r2SCAN+rVV10 gives the etch step (*Si)2(*SiCl)Si• + CH2F2(g) → (*Si)2(*SiCl)SiF + CH2F(g) (the dangling bond taking F from CH2F2) on Cl-Si(100) surface (2×1, 1 Cl on each dimer atom) (1.18 nm² cell) a ZPE(TS) − ZPE(adsorbed reactant) of -0.07 eV, a ZPE correction to the transition-state energy relative to the separated reactants of -0.05 eV, a vibrational zero-point correction to ΔE_ads of the unreacted molecule of 0.02 eV and a zero-point energy correction to the reaction energy from separated reactants to separated products of -0.15 eV.

r2SCAN+rVV10 gives the reaction O-AlMe2* + OH → O-AlMe(OH)* + Me (ligand's substitution by a radical; following O-H* + AlMe3 → O-AlMe2* + CH4; the grafted Al is bonded to one O and one OH of the surface) on α-cristobalite SiO2(101) with a single-silanol density of 4.9 nm⁻² (1.63 nm² cell) (remark: an electron probably moves on adsorption; the surface has already gained unpaired spins) a ΔE_ZPE for the forward barrier from the adsorbed state of -0.04 eV and a ΔZPE_ads (pre-reaction state) of 0.07 eV.

r2SCAN+rVV10 predicts that the reaction Hf-N-H* + AlMe3 → Hf-N-AlMe2* + CH4 (next cycle's ligand exchange; following N-H* + HfCl4 → N-HfCl3* + HCl and then N-HfCl3* + NH3 → N-HfCl2(NH2)* + HCl and then N-HfCl2(NH2)* + NH3 → N-HfCl(NH2)2* + HCl and then N-HfCl(NH2)2* + NH3 → N-Hf(NH2)3* + HCl; the grafted Hf is bonded to one N and two NH2 of the surface) on β-Si3N4(0001) with 6.0 surface NH2 and 6.0 surface NH species per square nanometre (1.50 nm² cell) has a zero-point correction to E_a from the adsorbed state of -0.12 eV, a zero-point energy correction to the transition-state energy relative to the separated reactants of -0.05 eV, a zero-point vibrational contribution to ΔE_ads in the pre-reaction state of 0.07 eV and a zero-point energy correction to the reaction energy from the separated reactants to the separated products of 0.02 eV.

r2SCAN+rVV10 predicts that the reaction SiH3CH3(g) → SiH2CH3* + H* (dissociative adsorption) at the two atoms of one dimer (bare Si and bare Si) on clean Si0.5Ge0.5(001)-2×1 (2.46 nm² cell) (remark: one random arrangement of the alloy) has a zero-point correction to E_a from the adsorbed state of -0.02 eV, a zero-point energy correction to the transition-state energy relative to the separated reactants of 0.00 eV, a zero-point vibrational contribution to ΔE_ads in the pre-reaction state of 0.02 eV and a change in the product's energy relative to the separated reactants on including ZPE of 0.04 eV.